First-principles data

Crystal  Space group  Method  Computed lowest direct band-gap energy E_dir [eV]  Optical transition energy (median) [eV]
orthorhombic AuRhGeS4  Imma  LC-ωPBE  5.712  9.143